Computed values

Q: What does PBE give for tetragonal LaFePtSn<sub>2</sub> [No. 119]?
A: The DOS near E<sub>F</sub> (about ±0.2 eV) is 0.859 states/eV per atom, the spin polarisation in the vicinity of the Fermi level is -42.71 % and the largest single-site spin moment (m<sub>max</sub>) is 2.482 μ_B.

Q: What does PBE+D3(BJ) give for monoclinic SnPtS<sub>2</sub>Se<sub>2</sub> [No. 12]?
A: The DOS near E<sub>F</sub> (about ±0.2 eV) is 0.061 states/eV per atom.

Task: estimate the PBE result for a sheet of Ga2SeTe2 (on the lattice of Sb2SeTe2) (remark: doubtful).
Answer: DOS near E<sub>F</sub> (about ±0.2 eV) 0.621 states/eV per atom

Q: What does rVV10 give for orthorhombic ordered HgS<sub>0.5</sub>Se<sub>0.5</sub> [No. 38]?
A: The DOS near E<sub>F</sub> (about ±0.2 eV) is 0.412 states/eV per atom and the mean magnitude of the group velocity on the Fermi surface is 5.329 10⁵ m/s.

Q: What does rev-vdW-DF2 give for orthorhombic NbVN<sub>2</sub> [No. 51]?
A: The DOS near E<sub>F</sub> (about ±0.2 eV) is 0.311 states/eV per atom.

Q: What does PBE+D3(BJ) give for trigonal VAsCl [No. 156] (+1% biaxial strain in the (0001) plane)?
A: The DOS near E<sub>F</sub> (about ±0.2 eV) is 0.695 states/eV per atom, the spin polarisation in the vicinity of the Fermi level is -4.78 %, the largest single-site spin moment (m<sub>max</sub>) is 0.442 μ_B, the E<sub>strained</sub> − E<sub>unstrained</sub> is 1.535 meV atom⁻¹ and the mean in-plane normal stress in the tension-positive convention is 1.559 GPa.

Task: estimate the LAK result for trigonal Si<sub>3</sub>Ge<sub>2</sub>Sn [No. 156] (+2.4% biaxial strain in the (10-10) plane).
Answer: DOS near E<sub>F</sub> (about ±0.2 eV) 0.047 states/eV per atom

Task: estimate the PBE result for monoclinic FePtNi<sub>2</sub> [No. 12].
Answer: DOS near E<sub>F</sub> (about ±0.2 eV) 1.272 states/eV per atom, mean magnitude of the group velocity on the Fermi surface 2.425 10⁵ m/s, spin polarisation in the vicinity of the Fermi level -71.99 % and largest single-site spin moment (m<sub>max</sub>) 2.797 μ_B

Task: estimate the PBE result for orthorhombic TiVP<sub>2</sub> [No. 44] (+0.8% biaxial strain in the (010) plane).
Answer: DOS near E<sub>F</sub> (about ±0.2 eV) 0.896 states/eV per atom, mean magnitude of the group velocity on the Fermi surface 1.823 10⁵ m/s, spin polarisation in the vicinity of the Fermi level -20.92 %, largest single-site spin moment (m<sub>max</sub>) 0.192 μ_B, E<sub>strained</sub> − E<sub>unstrained</sub> 0.902 meV atom⁻¹ and mean in-plane normal stress in the tension-positive convention 1.695 GPa

Task: estimate the PBEsol result for tetragonal NiCu<sub>2</sub>AuSn<sub>2</sub> [No. 107] (on the lattice of AgCu2AuSn2).
Answer: DOS near E<sub>F</sub> (about ±0.2 eV) 0.480 states/eV per atom, polarization-averaged intraband plasma energy 6.098 eV, Drude plasma frequency for light polarized in the basal plane 6.296 eV, ħω_p,c 5.681 eV, mean ρ<sub>0</sub> × λ over crystal directions 9.955 10⁻¹⁶ Ω m² and basal-plane resistivity scaling figure of merit (ρ<sub>0λ</sub>) 9.450 10⁻¹⁶ Ω m²

Task: estimate the rev-vdW-DF2 result for hcp Pd [P63/mmc] (+2% biaxial strain in the (10-10) plane, other dimensions held).
Answer: DOS near E<sub>F</sub> (about ±0.2 eV) 2.452 states/eV per atom, E<sub>strained</sub> − E<sub>unstrained</sub> 14.22 meV atom⁻¹ and mean in-plane normal stress in the tension-positive convention 6.919 GPa

Task: estimate the PBE result for hexagonal Pt<sub>2</sub>Ge [No. 194] (at 15 GPa).
Answer: DOS near E<sub>F</sub> (about ±0.2 eV) 0.670 states/eV per atom

Task: estimate the PBE result for tetragonal TaMoN [No. 129].
Answer: DOS near E<sub>F</sub> (about ±0.2 eV) 0.260 states/eV per atom

Q: What does AM05 give for PdSi [Pnma] (on the lattice of PdGe)?
A: The DOS near E<sub>F</sub> (about ±0.2 eV) is 0.277 states/eV per atom.

Task: estimate the PBE result for monoclinic CoRu<sub>3</sub>Si<sub>4</sub> [No. 6].
Answer: DOS near E<sub>F</sub> (about ±0.2 eV) 0.622 states/eV per atom, spin polarisation in the vicinity of the Fermi level -3.38 % and largest single-site spin moment (m<sub>max</sub>) 0.490 μ_B

Q: What does PBE give for Ir (iridium)?
A: The DOS near E<sub>F</sub> (about ±0.2 eV) is 0.902 states/eV per atom and the mean magnitude of the group velocity on the Fermi surface is 7.971 10⁵ m/s.

Q: What does PBE give for Nb (niobium)?
A: The DOS near E<sub>F</sub> (about ±0.2 eV) is 1.556 states/eV per atom and the mean magnitude of the group velocity on the Fermi surface is 5.491 10⁵ m/s.

Task: estimate the optB86b-vdW result for orthorhombic MgY<sub>2</sub>NiCu [No. 65].
Answer: DOS near E<sub>F</sub> (about ±0.2 eV) 0.720 states/eV per atom

Q: What does r2SCAN give for gray antimony (Sb) (-0.75% biaxial strain in the (10-10) plane) (remark: doubtful: the k-mesh, or the interpolation on it, may be too coarse)?
A: The DOS near E<sub>F</sub> (about ±0.2 eV) is 0.075 states/eV per atom.

Q: What does LDA give for trigonal NbMoS<sub>3</sub>Se [No. 156] (+1.2% biaxial strain in the (0001) plane)?
A: The DOS near E<sub>F</sub> (about ±0.2 eV) is 0.460 states/eV per atom.

Task: estimate the rev-vdW-DF2+U result for AuAlO2 [I4mm] (at 8 GPa).
Answer: DOS near E<sub>F</sub> (about ±0.2 eV) 0.424 states/eV per atom and mean magnitude of the group velocity on the Fermi surface 3.077 10⁵ m/s

Task: estimate the PBE result for orthorhombic NbTi<sub>2</sub>TaGe<sub>4</sub> [No. 47] (at 16 GPa).
Answer: DOS near E<sub>F</sub> (about ±0.2 eV) 0.512 states/eV per atom

Q: What does PBEsol give for AlB2-type YB2 [P6/mmm] (+2% biaxial strain in the (0001) plane, other dimensions held)?
A: The DOS near E<sub>F</sub> (about ±0.2 eV) is 0.325 states/eV per atom and the mean magnitude of the group velocity on the Fermi surface is 6.009 10⁵ m/s.

Task: estimate the PBE result for hexagonal Nb<sub>3</sub>TiN<sub>4</sub> [No. 187].
Answer: DOS near E<sub>F</sub> (about ±0.2 eV) 0.350 states/eV per atom

Task: estimate the LDA result for trigonal Ge<sub>2</sub>VSbTe<sub>5</sub> [No. 156] (+1% uniaxial strain along [11-20], other dimensions held).
Answer: DOS near E<sub>F</sub> (about ±0.2 eV) 0.450 states/eV per atom, spin polarisation in the vicinity of the Fermi level 91.13 % and largest single-site spin moment (m<sub>max</sub>) 2.616 μ_B

Q: What does PBE give for trigonal WCrN<sub>2</sub> [No. 156]?
A: The DOS near E<sub>F</sub> (about ±0.2 eV) is 0.436 states/eV per atom, the mean magnitude of the group velocity on the Fermi surface is 2.691 10⁵ m/s, the spin polarisation in the vicinity of the Fermi level is 46.37 %, the largest single-site spin moment (m<sub>max</sub>) is 1.834 μ_B, the polarization-averaged intraband plasma energy is 2.973 eV and the Drude plasma frequency for light polarized in the basal plane is 3.203 eV.

Q: What does PBEsol give for Pt2Mo-type VNi<sub>2</sub> (+1.5% biaxial strain in the (010) plane, other dimensions held)?
A: The DOS near E<sub>F</sub> (about ±0.2 eV) is 0.891 states/eV per atom, the mean magnitude of the group velocity on the Fermi surface is 3.336 10⁵ m/s, the E<sub>strained</sub> − E<sub>unstrained</sub> is 7.152 meV atom⁻¹ and the mean in-plane normal stress in the tension-positive convention is 6.765 GPa.

Task: estimate the LDA result for trigonal TiTaN<sub>2</sub> [No. 156].
Answer: DOS near E<sub>F</sub> (about ±0.2 eV) 0.708 states/eV per atom and mean magnitude of the group velocity on the Fermi surface 2.813 10⁵ m/s

Task: estimate the PBE result for a sheet of Re2SSe3.
Answer: DOS near E<sub>F</sub> (about ±0.2 eV) 0.232 states/eV per atom

Q: What does LDA give for LiOsO3 [R-3c] (+3% biaxial strain in the (0001) plane)?
A: The DOS near E<sub>F</sub> (about ±0.2 eV) is 0.516 states/eV per atom.

Q: What does WC give for orthorhombic Pb<sub>2</sub>CuO<sub>3</sub> [No. 71]?
A: The DOS near E<sub>F</sub> (about ±0.2 eV) is 0.152 states/eV per atom.

Task: estimate the PBEsol result for rhombohedral PtCo<sub>3</sub>SnS<sub>2</sub> [No. 166] (-0.8% uniaxial strain along [0001]) (remark: doubtful).
Answer: DOS near E<sub>F</sub> (about ±0.2 eV) 0.853 states/eV per atom and spin polarisation in the vicinity of the Fermi level -7.06 %